DFT results

With DFT-PBEsol, we obtain for the (10-10) facet of Cu4Ag5 in P31m (t_film = 16.5 Å) an E_surf of 1.26 J m⁻².

Calculations on AlPd3Cu3La2 in P1 with DFT-PBEsol yield a theoretical band-gap energy of 0.00 eV.

Calculations on a neutral vacancy on the Si sublattice (V_Si) (site 3 of 3) in ordered TiPtGe0.25Si0.75 in R3m (36-atom host supercell, chemical potentials taken from the elemental phases) with SevenNet-0+D3(BJ) (machine-learned potential) yield a ΔE_f of 2.55 eV.

With hybrid DFT (HSE06), we obtain for S substituting for I (site 2 of 2) in Na2GaI3 in Immm (1 in 27) a substitution energy E_sub of 1.48 eV.